near-interface oxygen vacancy in a-Al2O3/a-InGaZn4O7, 6.4 Å into the amorphous InGaZn4O7 from interface 1, total charge 0, reaction: the O vacancy + H2 → 2 H on its cations by HSE06 + transition-state theory with a kT/h prefactor (remark: one path at one site in one model; not checked against measurements) → lg(k_f/s⁻¹), ZPE-corrected, at 125 °C 1.1, lg(k_f/s⁻¹), ZPE-corrected, at 400 °C 6.2, common logarithm of the zero-point-corrected back-reaction rate in s⁻¹ at 125 °C -1.9, common logarithm of the zero-point-corrected back-reaction rate in s⁻¹ at 400 °C 4.4
near-interface oxygen vacancy in a-Al2O3/a-InGaZnO4, 5.1 Å into the amorphous Al2O3 from interface 1, total charge +2, reaction: H in the O vacancy + H on a nearby anion → the vacancy + H2 by HISS + transition-state theory with a kT/h prefactor (remark: one path at one site in one model; not checked against measurements) → lg(k_f/s⁻¹), ZPE-corrected, at 125 °C -8.5, lg(k_f/s⁻¹), ZPE-corrected, at 400 °C 0.4, common logarithm of the zero-point-corrected back-reaction rate in s⁻¹ at 125 °C 6.6, common logarithm of the zero-point-corrected back-reaction rate in s⁻¹ at 400 °C 9.4
Si dangling bond (back-bonded to two Ge and one O) near the HfO2/SiO2/Si0.75Ge0.25(001) interface with Si0.75Ge0.25 strained to Si, 0.4 Å into the Si0.75Ge0.25 from interface 4, the lower (001) face of Si0.75Ge0.25 against SiO2, total charge 0, reaction: among the atoms of Si-Cl + H2O, a step that breaks Si-Cl and forms Si-O, Hf-Cl and Cl-H by r2SCAN + transition-state theory with a kT/h prefactor (remark: one path at one site in one model; a more direct path may be much lower; the reactants have a lower arrangement; not checked against measurements) → lg(k_f/s⁻¹), ZPE-corrected, at 125 °C 8.9, lg(k_f/s⁻¹), ZPE-corrected, at 400 °C 10.8
N dangling bond with three Ga back bonds close to the interface of Al2O3 on (0001) GaN, 1.1 Å into the GaN from interface 2, the N face, (000-1), of GaN against Al2O3, total charge 0, reaction: N-H → bare N + H on a nearby anion by HISS + transition-state theory with a kT/h prefactor (remark: one path at one site in one model; not checked against measurements) → lg(k_f/s⁻¹), ZPE-corrected, at 125 °C -15.4, lg(k_f/s⁻¹), ZPE-corrected, at 400 °C -3.6
O vacancy in the near-interface region of SiO2 on polar-face 4H-SiC, 5.2 Å into the amorphous SiO2 from interface 1, the Si face, (0001), of 4H-SiC against SiO2, total charge 0, reaction: Si-Si + H2 → Si-H + H-Si by HSE06 + transition-state theory with a kT/h prefactor (remark: one path at one site in one model; not checked against measurements) → lg(k_f/s⁻¹), ZPE-corrected, at 125 °C -13.2, lg(k_f/s⁻¹), ZPE-corrected, at 400 °C -2.3, common logarithm of the zero-point-corrected back-reaction rate in s⁻¹ at 125 °C -28.2, common logarithm of the zero-point-corrected back-reaction rate in s⁻¹ at 400 °C -11.2
an N vacancy near the interface of Si3N4 on the polar faces of GaN, 6.0 Å into the GaN from interface 2, the N face, (000-1), of GaN against Si3N4, total charge +2, reaction: H in the N vacancy → the vacancy + H on a nearby anion by HSE06 + transition-state theory with a kT/h prefactor (remark: one path at one site in one model; not checked against measurements) → lg(k_f/s⁻¹), ZPE-corrected, at 125 °C -16.1, lg(k_f/s⁻¹), ZPE-corrected, at 400 °C -4.0
defect-free O site near the all-amorphous interface of HfO2 on InGa3Zn2O8, 2.0 Å into the amorphous HfO2 from interface 1, total charge +1, reaction: O-H → H on another O, sought towards the channel's middle by r2SCAN + transition-state theory with a kT/h prefactor (remark: one path at one site in one model; the reactants have a lower arrangement; not checked against measurements) → lg(k_f/s⁻¹), ZPE-corrected, at 125 °C 9.6, lg(k_f/s⁻¹), ZPE-corrected, at 400 °C 11.2
O vacancy near the interface of amorphous Al2O3 on the (001) surface of bixbyite In2O3, 4.7 Å into the bixbyite In2O3 from interface 1, total charge +1, reaction: H in the O vacancy → the vacancy + H on a nearby anion by HISS + transition-state theory with a kT/h prefactor (remark: one path at one site in one model; not checked against measurements) → lg(k_f/s⁻¹), ZPE-corrected, at 125 °C -10.3, lg(k_f/s⁻¹), ZPE-corrected, at 400 °C -0.6, common logarithm of the zero-point-corrected back-reaction rate in s⁻¹ at 125 °C 3.7, common logarithm of the zero-point-corrected back-reaction rate in s⁻¹ at 400 °C 7.7